Calculated properties

A (001) slab of CoB (cobalt boride) (Pnma) (3.9 Å film) was studied in DFT-PBE, where its surface energy equals 3.01 J/m^2.
The (110) surface of zinc-blende ZnS (F-43m) (9.5 Å film) was studied in DFT-PBEsol, where its surface energy equals 0.54 J/m^2.
Within DFT-r2SCAN, the (100) surface of FeB-type TiSi (Pnma) (9.8 Å film) is found to have an E_vac − EF of 2.92 eV.
Within DFT-PBE, a neutral Te vacancy (next to 3 Ge and 3 Sb) in a sheet of GeSb2SeTe3 (28-atom cell, from the pure elements) (remark: doubtful: it includes the strain energy of another functional's geometry) is found to have a defect formation enthalpy ΔHf of 1.31 eV.
the Ni-Cu-Al compound NiCuAl (F-43m) was studied in EAM (force field), where its mean atomic volume equals 15.6 Å³/atom.
Within PBE0@PBE, a (001) slab of AlTaO4 (aluminum tantalum oxide) (C2/m) (18.6 Å film) is found to have a computed band-gap energy of 6.47 eV.
Within LAK, In6P4SbAs (C222) is found to have a computed largest energy gap near the Fermi level of 0.904 eV and a computed HOMO-LUMO energy gap ΔEHL of 0.904 eV.
Zr substituting for Ta (site 1 of 2) in Ta4NbVC4 (C2/m) (25% Zr) was studied in DFT-PBE, where its density of states within about 0.4 eV of the Fermi energy equals 0.314 states/eV per atom.
Within DFT-PBEsol, a neutral As vacancy in B2SbAs (P-4m2) (32-atom cell) is found to have a maximum spin magnetic moment on a single atom of 0.035 Bohr magnetons.
Fe2PBr (P4mm) was studied in DFT (LDA) (remark: doubtful: it includes the strain energy of another functional's geometry), where its ΔHf equals -0.10 eV atom⁻¹.
Within MACE-MPA-0 (machine-learned potential), AlCdZr2Ni4In2 (Amm2) is found to have a mean atomic volume of 16.9 Å³/atom.
SnSb (I-4m2) was studied in DFT-PBE, where its density of states within about 0.2 eV of the Fermi energy equals 0.536 states/eV per atom.
Within DFT (LDA), NiAl (R-3m) (under +1.6% of biaxial strain in the (0001) plane ({111} on the underlying cubic axes)) is found to have a density of states within about 0.4 eV of the Fermi energy of 0.490 states/eV per atom.
Within DFT-PBEsol, a Br-for-Se substitution (site 3 of 4) in VSSe (P3m1) (25% Br) is found to have a density of states within about 0.4 eV of the Fermi energy of 0.513 states/eV per atom, a spin polarization P close to the Fermi level of -12.98 %, a total magnetization of the cell of 1.899 Bohr magnetons and a maximum spin magnetic moment on a single atom of 0.592 Bohr magnetons.
Within PBE+D3(BJ), NbMoS3Se (P3m1) (remark: doubtful) is found to have a density of states within about 0.4 eV of the Fermi energy of 0.388 states/eV per atom.
Within DFT-PBEsol, InGaAl2N4 (indium gallium aluminum nitride) (Pm) (remark: doubtful: it includes the strain energy of another functional's geometry) is found to have an InAlN2–GaAlN2 mixing energy (Pmn21 endmembers as reference) of 20.23 meV/atom.